Simulation summary

compound & symmetry & case & method & result \\
\hline
GeO$_7$Sc$_2$Si & Cm & +0.8% biaxial strain in the (001) plane & PET-OMat-S (machine-learned potential) & energy relative to the unstrained cell 0.889 meV/atom; mean in-plane stress, positive in tension 1.440 GPa \\
AgFSSr & P4/nmm & -3.6% uniaxial strain along [001] & GGA-PBEsol & energy relative to the unstrained cell 4.165 meV/atom; uniaxial stress, positive in tension -1.861 GPa \\